DFT results

compound & symmetry & case & functional & remark & result \\
\hline
Si7C6Ge & R3m & - & rev-vdW-DF2 & doubtful: the k-mesh, or the interpolation on it, may be too coarse & density of states within about 0.4 eV of the Fermi level 0.126 states/eV per atom \\
PtNiSi2 & Pm & +1.5% shear strain between [100] and [010] & PBEsol & - & density of states within about 0.4 eV of the Fermi level 0.288 states/eV per atom; energy relative to the unstrained cell 0.893 meV/atom; shear stress 1.410 GPa \\
AlBN$_2$ & P3m1 & - & PBEsol & doubtful & density of states within about 0.4 eV of the Fermi level 0.241 states/eV per atom \\
PbSi$_5$C$_5$Sn & P3m1 & at p = 4 GPa & vdW-DF-C09 & doubtful & density of states within about 0.4 eV of the Fermi level 0.128 states/eV per atom \\
Sn$_5$Si$_7$ & P3m1 & lattice fixed to that of Ge$_5$Si$_7$ & TPSS & - & density of states within about 0.4 eV of the Fermi level 0.094 states/eV per atom \\
TaNbS$_4$ & P$\bar{3}$m1 & uniaxial ε_[1$\bar{1}$00] = +2.4%, ε$_⊥$ = 0 & optB88-vdW & - & density of states within about 0.4 eV of the Fermi level 0.499 states/eV per atom \\
Ni$_4$Cu$_3$In$_7$ & P3m1 & at p = 10 GPa & PBEsol & doubtful & density of states within about 0.4 eV of the Fermi level 0.745 states/eV per atom \\
Co4Cu3Al7 & P3m1 & +1.6% uniaxial strain along [11-20] & PBEsol & - & density of states within about 0.4 eV of the Fermi level 0.659 states/eV per atom; spin polarisation near the Fermi level -31.10 %; largest spin moment on one atom 1.079 μB \\
Ba3Fe2O5Se & P4/mmm & on the lattice of Ba3Fe2O5Te & PBEsol & - & density of states within about 0.4 eV of the Fermi level 0.436 states/eV per atom; spin polarisation near the Fermi level -32.92 %; largest spin moment on one atom 3.423 μB \\
hexagonal NiSe & - & - & PBE & - & density of states within about 0.4 eV of the Fermi level 0.679 states/eV per atom \\
Ta$_2$Mo$_2$Se$_5$Te$_3$ & P3m1 & - & PBE+D3(BJ) & doubtful & density of states within about 0.4 eV of the Fermi level 0.422 states/eV per atom; spin polarisation near the Fermi level -4.76 %; largest spin moment on one atom 0.274 μB \\
CrSi & P63/mmc & no spin & PBE & - & density of states within about 0.4 eV of the Fermi level 1.126 states/eV per atom; energy relative to the ferromagnetic start 54.55 meV per Cr atom \\